Crystal  Space group  Case  Theory  Remark  Electron affinity [eV]  measured
Ge4H  -  2D sheet, with Br for the outermost H  LAK  -  4.91  -
CdHgSTe  R3m  (11-20) surface, 8.7 Å film  DFT-PBEsol  -  4.45  -
ZrSiO4  I41/amd  (110) surface, 9.4 Å film  WC  -  3.61  -
Ga6Se3Te2S  -  neutral vacant Se site (site 2 of 2) in a sheet, 36-atom cell  WC  doubtful  4.60  -
GeSb2STe3  R3m  2D sheet, 1 layer  AM05  doubtful  4.19  -
(10-10) wurtzite InN surface  P63mc  12.4 Å film  DFT-PBEsol  -  4.90  InN (P63mc): electron affinity 5.8 eV (approximate value)
Li3Al2GaO6  P31m  (10-10) surface, 13.9 Å film  HSE06@PBE  -  3.72  -
(10-10) In3Al3SbP2As3 surface  P31m  18.6 Å film  DFT-PBE  -  3.73  -
Sn3SSe5  Cm  2D sheet, 4 layers  PBE+D3(BJ)  doubtful  5.19  -
(11-20) 2H-ZnS surface  -  5.8 Å film  DFT-PBEsol  -  3.14  ZnS (zincblende, F-43m): electron affinity 3.9 eV
(110) C-type Lu2Si2O7 surface  -  5.3 Å film  AM05  -  2.57  -
CdZnCl4  C2/m  sheet, 1 layer  PBE+D3  -  3.75  -
InGa3Se4  P21/m  sheet, 1 layer  PBEsol+D3(BJ)  doubtful  3.83  -
(110) zinc-blende SiGe surface  F-43m  9.9 Å film, hydrogen-capped  DFT-PBE  -  3.44  -
BN  P-6m2  2D sheet, 3 layers  DFT-r2SCAN  -  1.03  BN (cubic, F-43m): electron affinity -0.3 eV
Cd4HgTe5  I-4  (100) surface, 10.3 Å film  RPBE  -  3.82  -